Computed values

compound, case, theory, remark, result
single interstitial Co atom in a-GeS2, "q = -1, midgap Fermi level, mean over the most stable site in each supercell", PBEsol on r2SCAN geometries, not checked against measurements; a learned potential made the glass; the guest binds to a flaw of the glass in some cells, incorporation energy with respect to bulk Co 0.35 eV; solution energy relative to a free Co atom -5.47 eV
As2Se3 in non-crystalline form, "one Ar atom, lowest-energy site in one cell, centered 2.79 Å from the nearest atom of the pristine glass, shortest contact Ar–Se 3.57 Å", r2SCAN+rVV10, not checked against measurements; a learned potential made the glass, "gas insertion energy E_ins (w.r.t. the free gas, negative for binding) -0.16 eV; E_sol(with ZPE) − E_sol(without ZPE) 0.01 eV"